First-principles data

m-O2Zr, Te_O, charge -1, spin 1/2, on the O site with 3 Zr at a mean 2.09 Å, about C1 symmetry, nucleus: Zr with 7 O at 2.04 to 2.39 Å and 1 Te at 3.41 Å, 4.12 Å from the atom with the most spin by HSE06 => integrated spin magnetization in the atom's Voronoi volume 0.024 electrons, l = 0 projected spin population in the atom's PAW sphere 0.002 electrons, d-orbital spin population in the atom's PAW sphere 0.017 electrons
non-crystalline In–Ga–Zn oxide with [In]:[Ga]:[Zn] = 2:1:3, In atom (bonded to 6 O; 2.82 Å from the defect) at interstitial H (charge -1; as a hydroxyl; nearest metals Zn at 2.4 Å, Ga at 2.4 Å, In at 2.6 Å, In at 2.8 Å and Zn at 3.0 Å) by r2SCAN (remark: such values missed their lab check, which had only other elements; a learned potential made the glass; metals trap two of the electrons, and in HSE06 such forms are almost never as stable as charge +1) => QCC C_Q for In-115 155 MHz, quadrupolar asymmetry 0.44
reaction Al(C2H5)2(EtCp)* → Al(C2H5)2* + (EtCp)* on Al/Ru-terminated RuAl(110) by harmonic transition-state theory on optB88-vdW//rev-vdW-DF2 (remark: the same calculation in rev-vdW-DF2 missed its lab check on barriers; an adsorbate's ring lies on the surface, and has nearly left its metal) => log10 k_fwd (s⁻¹) at 200 °C 12.0, log10 k_fwd (s⁻¹) at 300 °C 12.4, log10 k_fwd (s⁻¹) at 400 °C 12.6
bare Ta(110) surface, ordered monolayer of the amine C4H11N (R-NH2 → RNH2*, R = butyl), areal density 3.72 nm⁻², 2-molecule supercell by rev-vdW-DF2 (remark: this kind of calculation missed its lab check) => monolayer height, measured from the uncoated surface's highest atom to the molecules' highest atom with H omitted 5.6 Å